Simulation summary

An O atom (in CHOS; bonded to C) of reacted COS (turned into CHOS (with H from the slab, on Ru)) on 1 ML H(fcc)/Ru(0001) (coverage 0.99 × 10¹⁴ cm⁻²) was studied in r2SCAN ΔSCF on r2SCAN+rVV10 geometries (remark: its lab check passed, but had no case like this; other products may be lower; a charge-transfer final state, so the main line may lie higher), where its core-level O 1s binding energy (from the Fermi level, calibrated to one measured line) equals 531.31 eV.
Within PBE0-D3(BJ)//ωB97X-D3(BJ), gaseous RhCl3 (remark: a ground state's spin is unsure) is found to have an energy of the triplet relative to the singlet of -10.5 kJ/mol and an energy of the quintet relative to the singlet of 11.1 kJ/mol.
The etch step (*O)2SiF2 + F(g) → (*O)SiF3 + *O• (F• breaking the Si-O back bond, from the Si side) on amorphous SiO2 with 4.1 F per nm² (at a site where one Si atom starts bonded to F at 1.56, F at 1.58, O at 1.60, O at 1.61 Å, 1.45 nm² cell) was studied in r2SCAN+rVV10 (remark: one patch of a glass that a learned potential made; one site of one small amorphous model; the saddle covers only a later part of the step; the surface is metastable, as it has a lower form), where its Si-F distance at the transition state (a bond that the reaction forms) equals 1.60 Å, its Si-O distance at the transition state (a bond that the reaction breaks) equals 1.86 Å and its lower bound on the transition state's imaginary frequency equals 67 cm-1.
Within HSE06 on r2SCAN geometries, a Ga atom (bonded to 4 O; to 5 O without the defect; 3.95 Å from the defect) at an O vacancy (charge +2; the missing O was bonded to 1 In, 1 Ga and 1 Zn; nearest metals In at 2.2 Å, Ga at 2.4 Å, Zn at 2.7 Å, Zn at 2.8 Å and In at 3.2 Å) in a-InGaZnO$_{4}$ (remark: such values missed their lab check; a learned potential made the glass) is found to have a quadrupole coupling C_Q of ⁷¹Ga of -14.3 MHz.
Within r2SCAN, Ru-site Mn at the commensurate RuAl(110)/TiN(111) heterointerface, Ti-terminated on the TiN side (areal solute density 1/1.64 nm⁻², commensurate 13:21 surface cells, θ = 11.3°, ε(TiN) = 1.7%, -1.2%) (remark: not checked against measurements; an idealized interface, with no sites tried inside the TiN) is found to have a segregation energy from a substitutional site in bulk RuAl (negative if bound) (most stable site) of 0.11 eV.
the gas-phase DEA channel Ru(C$_{2}$H$_{4}$)(CO)$_{4}$ + e⁻ → Ru(CO)$_{4}$⁻ + C$_{2}$H$_{4}$ was studied in B2GP-PLYP-D3(BJ)//ωB97X-D3(BJ) (remark: not checked against measurements), where its thermochemical threshold energy at 0 K equals -0.71 eV.
Within r2SCAN+rVV10, the reaction [C6H5N]H* + AlEt3 → [C6H5N]AlEt2* + C2H6 (AlEt3 = triethylaluminium) at a full inhibitor layer of aniline (bound by aniline → C6H6N* + ½ H2; 2.6 per nm²) on clean (110) surface of molybdenum (lateral cell area: 1.54 nm²) (remark: not checked against measurements) is found to have a transition-state energy (relative to the separated reactants) of 0.03 eV, an activation barrier (from the adsorbed state) of 1.16 eV, a reaction energy (from the separated reactants to the adsorbed products) of -1.47 eV and a reaction energy (from the separated reactants to the separated products) of -1.20 eV.
Within transition-state theory on HSE06-D3(BJ)//r2SCAN+rVV10, the reaction Hf(NEtMe)4 → HfC12H32N4(H)* (in which the surface's O-H bond parts, with what it took from the surface in brackets; Hf(NEtMe)4 = tetrakis(ethylmethylamido)hafnium) at a full inhibitor layer of aniline (bound by aniline + OH* → C6H6N* + H2O; 4.2 per nm²), less one molecule per cell, on a-HfO$_{2}$ (6.7 OH/nm²) (1.19 nm² surface unit cell, gas-phase pressure of 10 Pa) (remark: not checked against measurements; crowded by its periodic images; one patch of a glass that a learned potential made; with estimated vibrations) is found to have a Arrhenius activation energy of the reaction from the adsorbed state (250 °C) of 0.24 eV, a log10 of the rate constant of the reaction from the adsorbed state in s⁻¹ (250 °C) of 8.7 and a log10 of the forward rate per site in s⁻¹, ignoring the reverse reaction (250 °C) of 1.2.
The reaction Si-O + H2S → Si-SH + H-O of one molecule with one Si-O bond in OSG network (SiCOH) of composition Si$_{27}$C$_{18}$O$_{45}$H$_{54}$ with 1.5 silicon atoms per CH3 group (single typical site: bond length 1.62 Å, Si under attack with 3 O and 1 C neighbors, departing O with 2 Si neighbors and a bond angle of 150°) was studied in rev-vdW-DF2 on r2SCAN+rVV10 geometries (remark: not checked against measurements; the glass is a bond-switching model), where its energy of the molecule beside the bond before it reacts (relative to the free gas and the empty glass) equals -0.29 eV.
Within scalar-relativistic LDA, the Ar–Cd pair (neutral atoms, isolated) (unrestricted formalism, lowest electronic state obtained) (remark: the basis may hold a barely bound electron too tightly; unlike r2SCAN's) is found to have a net number of unpaired spins (0.45 Å apart) of 2.
an O vacancy holding one H in amorphous In-Ga-Zn oxide (In:Ga:Zn = 1:2:1) (charge -1, with H bonded to Ga at 1.58 Å, and 2.49 Å from the nearest O) was studied in r2SCAN (remark: a learned potential made the glass; this method's wavenumbers just missed their lab check), where its highest harmonic wavenumber of H equals 1792 cm-1 and its Bader charge of H equals -0.44 e.
Within r2SCAN with spin–orbit coupling + Boltzmann transport, Ti2Rh [I4/mmm] (remark: the same calculation in r2SCAN missed its lab check) is found to have a phonon-limited resistivity at 295 K (along a) of 8.11 μΩ cm, a phonon-limited resistivity at 295 K (along c) of 15.9 μΩ cm and a phonon-limited resistivity at 295 K (averaged over directions) of 9.70 μΩ cm.
Within rev-vdW-DF2, AlCl₃ adsorbed on the clean W(110) surface (coverage 0.88 per nm², intact) (remark: at best metastable, as a reacted form is lower in r2SCAN+rVV10) is found to have a shortest bond from adsorbate Al to surface W of 2.69 Å.
Within transition-state theory on optB88-vdW//r2SCAN+rVV10 (no better than guessing on published processes), the initial uptake of tetraisopropoxohafnium after the inhibitor acetic acid (100 Pa; a layer with a one-molecule gap in each cell wherever it stays) on bare W(110) versus amorphous Si3N4 with 4.3 NH2 and 4.3 NH per nm² (precursor at 10 Pa) (remark: r2SCAN+rVV10 missed its lab check on sticking probabilities; first steps on ideal surfaces, not a film's selectivity; one patch of a glass that a learned potential made; the slab has a lower form; this approach missed its lab check on selectivity; uptake on W(110) is rough) is found to have a log10 of the uptake rate on W(110) over that on Si3N4 (250 °C) of -20.0 and a log10 of the uptake rate on W(110) over that on Si3N4 (350 °C) of -16.8.
Within r2SCAN on r2SCAN+rVV10 geometries, a surface N atom (bonded to H and 3 Ta, and to Hf of the adsorbate; 0.1 Å above the adsorbate-free surface's top heavy atom; one of 2 alike) beside the adsorbed product of the step N-H* + HfCl4 → N-HfCl3* + HCl on θ-TaN(0001), with a full layer of NH in the places of the next N (coverage 1.12 × 10¹⁴ cm⁻²) (remark: an idealized termination; the product may have lower forms) is found to have a Bader charge of N (ground state) of -1.57 e and a Bader charge of N (with the core hole, counting its charge) of -1.38 e.
Within r2SCAN with HSE06 band edges + a polaron self-interaction correction, a Mo substitutional on Ti in cubic SrTiO$_{3}$ [No. 221] (under the most favourable growth conditions for the dopant, Δμ_Mo = -0.19 eV and Δμ_Ti = -4.26 eV relative to the elemental phases) (remark: not checked against measurements) is found to have a formation energy with Fermi level at valence band top (charge +1) of -2.78 eV.
Within HSE06 (relaxed in HSE06), the F_O defect in a-In-Zn-O (In/Zn = 1/2) (O site with original O–In bond lengths of 2.11, 2.13, 2.26 and 2.32 Å, E$_{F}$ at the CBM, referenced to ½F$_{2}$ and ½O$_{2}$) (remark: a learned potential made the glass; not checked against measurements; one site in one model; includes a lasting rearrangement of the glass) is found to have a formation energy (charge +1) of -1.09 eV.
Within ωB97M-V//ωB97X-D3(BJ), gaseous ClO2F (name: fluorodioxochlorine) is found to have a change in the cation's energy on relaxing from the neutral's geometry (the cation is in loosely held pieces) of -0.36 eV and a change in the anion's energy on relaxing from the neutral's geometry (the anion is much stretched) of -1.98 eV.
SiHCl$_{3}$* -> SiHCl$_{2}$* + Cl* on PtSi(011) with Si termination, in the b < a < c setting was studied in RPBE//rev-vdW-DF2 (remark: not checked against measurements), where its reaction energy (each species adsorbed separately) equals -1.29 eV.
Within r2SCAN+rVV10, a surface N atom (bonded to 2 Si, and to Al of the adsorbate; 1.4 Å below the adsorbate-free surface's top heavy atom) beside the adsorbed product of the step N-H* + AlMe2(OiPr) → N-AlMe(OiPr)* + CH4 on (0001) surface of β-Si$_{3}$N$_{4}$ with NH$_{2}$ and NH coverages of 6.0 and 6.0 nm⁻² (coverage 0.67 × 10¹⁴ cm⁻²) (remark: the product may have lower forms) is found to have a bond length N-Si of 1.70 Å and a bond length N-Al (to the adsorbate) of 1.88 Å.
polar Pca2₁ HfO$_{2}$ containing Mn on 9.38% of cation sites together with compensating O-site vacancies on 4.69% of O sites (stress-free, Hf$_{29}$Mn$_{3}$O$_{61}$ SQS supercell, one configuration) was studied in r2SCAN+rVV10 (remark: the polar phase is strongly distorted), where its mean Bader charge of Mn equals 1.53 e, its mean Bader charge of Hf equals 2.72 e and its mean Bader charge of O equals -1.37 e.
Within transition-state theory on RPBE, a single Ru adatom on Co(0001) with Zn in a quarter of its top layer (remark: not checked against measurements; the added element's arrangement is assumed; the prefactor is assumed, and may be tenfold off) is found to have a rate per path of exchange with a surface atom (25 °C) of 2.5e-11 s⁻¹, a rate per path of exchange with a surface atom (100 °C) of 1e-06 s⁻¹, a rate per path of exchange with a surface atom (250 °C) of 0.18 s⁻¹ and a rate per path of exchange with a surface atom (400 °C) of 140 s⁻¹.
The reaction pyridine → C5H5N* (in which the surface's Si-Si bond parts) on H-passivated Si(100)-2×1 with each dimer atom bonded to one H (lateral cell area: 1.18 nm²) was studied in rev-vdW-DF2//r2SCAN+rVV10 (remark: not checked against measurements), where its reaction energy (from the separated reactants to the adsorbed products) equals -0.09 eV.
Cleavage fracture on a (111) plane decorated with Te_Al substitutional defects in Al [No. 225] (tellurium sheet concentration 3.63/nm², equivalent to 1 in every 4 primitive planar cells, neutral supercell, split at an interlayer distance of 2.30 Å) was studied in PBEsol on rescaled r2SCAN geometries (remark: not checked against measurements; the guests' form in the crystal is probably only metastable), where its relaxed work of separation (both faces together) equals 0.867 J/m².